First-principles data

Within r2SCAN+rVV10, K3Pu3SnS8 (R-3m) is found to have a Pu 6d partial density of states at the Fermi level per eV per Pu atom of 0.078, a Pu 5f partial density of states at the Fermi level per eV per Pu atom of 1.91, a Sn 5s partial density of states at the Fermi level per eV per Sn atom of 0.23, a Sn 5p partial density of states at the Fermi level per eV per Sn atom of 0.010 and a S 3p partial density of states at the Fermi level per eV per S atom of 0.046.

Within r2SCAN, Nb6FeCo (Pm-3) is found to have a Nb 4d partial density of states at the Fermi level per eV per Nb atom of 0.81, a Co 3d partial density of states at the Fermi level per eV per Co atom of 0.83 and a Fe 3d partial density of states at the Fermi level per eV per Fe atom of 0.87.

Within r2SCAN, Ca2LaGa3 (Cmmm) is found to have a Ca 3d partial density of states at the Fermi level per eV per Ca atom of 0.24, a La 5d partial density of states at the Fermi level per eV per La atom of 0.57, a La 4f partial density of states at the Fermi level per eV per La atom of 0.099, a Ga 4s partial density of states at the Fermi level per eV per Ga atom of 0.037 and a Ga 4p partial density of states at the Fermi level per eV per Ga atom of 0.38.

Within r2SCAN, Sc2Nb3Si4 (P21/c) is found to have a Sc 3d partial density of states at the Fermi level per eV per Sc atom of 0.49, a Nb 4d partial density of states at the Fermi level per eV per Nb atom of 0.70 and a Si 3p partial density of states at the Fermi level per eV per Si atom of 0.11.